Computed values

Task: estimate the BEEF-vdW on rescaled rev-vdW-DF2 geometries result for the Co/Si-terminated (110) face of CoSi2 with one boron atom substituted at a top-layer cobalt site (remark: the same calculation in rev-vdW-DF2 missed its lab check on pure metals).
Answer: formation energy of substitutional B on the Co site relative to BH3(g) − 3/2 H2(g) and ferromagnetic Co(s) 0.52 eV and segregation energy relative to the equivalent site 3.8 Å below the surface (negative if this site is favored) -0.17 eV

Q: What does BEEF-vdW on rescaled rev-vdW-DF2 geometries give for one Ni-for-Si substitution 1.9 Å deep in NbSi2(10-12) with Si termination (remark: the same calculation in rev-vdW-DF2 missed its lab check on pure metals)?
A: The substitution energy relative to bulk Si and ferromagnetic bulk Ni is 1.04 eV and the segregation energy relative to the equivalent site 4.1 Å below the surface (negative if this site is favored) is -0.27 eV.

Q: What does RPBE on rescaled rev-vdW-DF2 geometries give for W in place of one Ta atom 4.6 Å below the Ta(110) surface (remark: the same calculation in rev-vdW-DF2 missed its lab check on pure metals)?
A: The reaction energy ΔE for host + W(s) → W-substituted host + Ta(s) is -0.19 eV.

Q: What does r2SCAN+rVV10 on rescaled rev-vdW-DF2 geometries give for substitutional Si at a site 2.1 Å below the Ru(0001) surface (remark: the same calculation in rev-vdW-DF2 missed its lab check on pure metals)?
A: The reaction energy ΔE for host + Si(s) → Si-substituted host + Ru(s) is -0.72 eV and the segregation energy relative to the equivalent site 4.2 Å below the surface (negative if this site is favored) is -0.37 eV.

Task: estimate the r2SCAN+rVV10 on rescaled rev-vdW-DF2 geometries result for the γ-TiAl(110) slab with one Hf-for-Al substitution 5.5 Å from its Al-terminated surface (reference cell for Miller indices: 4 atoms) (remark: the same calculation in rev-vdW-DF2 missed its lab check on pure metals; the slab may have a lower magnetic state).
Answer: reaction energy ΔE for host + Hf(s) → Hf-substituted host + Al(s) 1.60 eV

Q: What does rev-vdW-DF2 give for one phosphorus atom incorporated on the aluminum sublattice of Al3Sc at 2.5 Å below the Al/Sc-terminated (111) face (remark: this method missed its lab check on pure metals)?
A: The substitutional impurity formation energy (μ_P set by gaseous PH3 minus 3/2 H2, μ_Al by bulk solid Al) is -0.69 eV and the segregation energy relative to the equivalent site 4.9 Å below the surface (negative if this site is favored) is -0.30 eV.

Task: estimate the BEEF-vdW on rescaled rev-vdW-DF2 geometries result for O in place of one Si atom 0.5 Å below the Si-terminated tetragonal MoSi2(112) surface (O relaxes off the site) (remark: the same calculation in rev-vdW-DF2 missed its lab check on pure metals).
Answer: energy to replace one silicon atom with oxygen, using gaseous H2O minus H2 as the source and solid silicon as the sink 0.37 eV and segregation energy relative to the equivalent site 4.4 Å below the surface (negative if this site is favored) -3.29 eV

Task: estimate the r2SCAN+rVV10 on rescaled rev-vdW-DF2 geometries result for substitutional Ta at a site 2.2 Å below the Rh(111) surface (remark: the same calculation in rev-vdW-DF2 missed its lab check on pure metals; the slab may have a lower magnetic state).
Answer: reaction energy ΔE for host + Ta(s) → Ta-substituted host + Rh(s) -2.80 eV and segregation energy relative to the equivalent site 4.3 Å below the surface (negative if this site is favored) -0.62 eV

Task: estimate the r2SCAN+rVV10 on rescaled rev-vdW-DF2 geometries result for Si-terminated ZrSi2(021) with one Zr atom 1.1 Å below the surface replaced by W (axes c < a < b) (remark: the same calculation in rev-vdW-DF2 missed its lab check on pure metals).
Answer: reaction energy ΔE for host + W(s) → W-substituted host + Zr(s) 1.87 eV and segregation energy relative to the equivalent site 4.6 Å below the surface (negative if this site is favored) -0.69 eV

Task: estimate the PBEsol on r2SCAN geometries result for Si_Ta in a-Ta4N5 (unweighted average over sites) (remark: not checked against measurements; a learned potential made the glass).
Answer: E_sub with μ_Si and μ_Ta set to the bulk elements 1.24 eV

Task: estimate the BEEF-vdW on rescaled rev-vdW-DF2 geometries result for Al in place of one Mo atom 4.1 Å below the Si-terminated Mo3Si(110) surface (remark: the same calculation in rev-vdW-DF2 missed its lab check on pure metals).
Answer: reaction energy ΔE for host + Al(s) → Al-substituted host + Mo(s) 0.72 eV

Task: estimate the rev-vdW-DF2 result for substitutional In at a site 4.4 Å below the W(110) surface (remark: this method missed its lab check on pure metals).
Answer: substitutional impurity formation energy (μ_In set by gaseous InH3 minus 3/2 H2, μ_W by bulk solid W) -0.17 eV

Q: What does RPBE on rescaled rev-vdW-DF2 geometries give for substitutional Br at a site 4.1 Å below the Cu(111) surface (remark: the same calculation in rev-vdW-DF2 missed its lab check on pure metals)?
A: The Br_Cu defect formation energy with chemical potentials fixed by gas-phase HBr minus ½ H2 for Br and the elemental solid for Cu is 2.68 eV.

Q: What does r2SCAN+rVV10 on rescaled rev-vdW-DF2 geometries give for the Al/Co-terminated (110) face of CoAl with one germanium atom substituted at a top-layer aluminum site (remark: the same calculation in rev-vdW-DF2 missed its lab check on pure metals; the slab may have a lower magnetic state)?
A: The reaction energy ΔE for host + Ge(s) → Ge-substituted host + Al(s) is -0.09 eV and the segregation energy relative to the equivalent site 4.1 Å below the surface (negative if this site is favored) is -1.02 eV.

Task: estimate the RPBE on rescaled rev-vdW-DF2 geometries result for the Al/Ru-terminated (110) face of RuAl with one arsenic atom substituted at a top-layer aluminum site (remark: the same calculation in rev-vdW-DF2 missed its lab check on pure metals).
Answer: substitutional impurity formation energy (μ_As set by gaseous AsH3 minus 3/2 H2, μ_Al by bulk solid Al) -0.65 eV and segregation energy relative to the equivalent site 4.2 Å below the surface (negative if this site is favored) -0.95 eV

Task: estimate the rev-vdW-DF2 result for substitutional Mg at a site 4.4 Å below the Mo(110) surface (remark: this method missed its lab check on pure metals).
Answer: reaction energy ΔE for host + Mg(s) → Mg-substituted host + Mo(s) 0.75 eV